First-principles data

With HISS, we obtain for SrTe3 in P-421m a theoretical smallest direct gap of 1.446 eV and a hole mass (harmonic mean over directions) of 0.896 m_e.

Calculations on Ag substituting for Hg (10-fold site) in Ba3Hg10In in C2/m (1 in 20) with r2SCAN meta-GGA yield a density of states within about 0.4 eV of the Fermi level of 0.501 states/eV per atom.

Calculations on a film, in (101) orientation, of PtGaSi (about 10 Å thick (on the ordered crystal's own axes), with Sn for the outermost Ga) with DFT (PBEsol) (remark: doubtful) yield a density of states within about 0.2 eV of the Fermi level of 0.271 states/eV per atom.

With HSE06 hybrid DFT, we obtain for a (1 0 0)-oriented surface of Ti2Zn5Si in Pbam (10.9 Å film) (remark: doubtful: it includes the strain energy of another functional's geometry) a surface energy of 1.93 J/m2.

With DFT (PBEsol), we obtain for Hf12TiAl3 in P4/mmm a density of states within about 0.4 eV of the Fermi level of 0.983 states/eV per atom.

With r²SCAN+rVV10, we obtain for TiVAl2 in P4/mmm a theoretical band gap of 0.00 eV.

With DFT (PBEsol), we obtain for Ba substituting for Ca in Ca2Ni4InSb3 in C222 (1 in 6) a substitution energy of 0.16 eV.

With MGGAC, we obtain for a 2D slab of Mo2SSe2Te in C2/m (1 layer) (remark: doubtful) an electron affinity of 3.75 eV.

With r2SCAN meta-GGA, we obtain for a (11-20)-oriented surface of AlBN2 in R3m (5.7 Å film) an electron affinity of 2.33 eV.

Calculations on Ga substituting for In (site 1 of 2) in Sr9In3O2 in P-3 (1 in 9) with r2SCAN meta-GGA yield a substitution energy of 0.57 eV.

Calculations on LaYNi4Sn2 in P-6m2 with HSE06 hybrid DFT yield a theoretical band gap of 0.00 eV.

Calculations on a (1 1 0)-oriented surface of Mg3PtAu2 in P4/mmm (6.7 Å film) with HSE12s yield a density of states within about 0.2 eV of the Fermi level of 0.297 states/eV per atom.